DFT results

WMoO6, sheet, +0.75% biaxial strain in its plane
functional: DFT (r2SCAN)
remark: doubtful
electron affinity: 7.97 eV

lead zirconate titanate 50/50 (P4mm, #99)
functional: DFT (PBEsol)
formation energy: -2.44 eV per atom

B2 CoGa (Pm-3m, #221), under uniaxial strain of -0.8% in the [111] direction
functional: DFT (PBEsol)
density of states within about 0.2 eV of the Fermi level: 0.610 states/eV per atom
mean Fermi velocity: 2.589 10⁵ m/s
energy relative to the unstrained cell: 0.707 meV/atom
uniaxial stress, positive in tension: -2.494 GPa

4H-elemental silicon
functional: DFT (PBE)
calculated band gap: 0.59 eV
measured: Si (diamond, Fd-3m): band gap 1.11 eV (298 K)